Computed values

At the r²SCAN on HSE06 geometries level, O substituting for N paired with Zn substituting for Al in wurtzite AlN [P6_3mc, No. 186] (charge +1, spin 1/2, about Cs symmetry, nucleus: N with 3 Al at 1.91 Å and 1 Zn at 2.13 Å, with the most spin) shows a C_Q(¹⁴N) of 4.08 MHz and a Voronoi spin population of the atom of 0.413 electrons.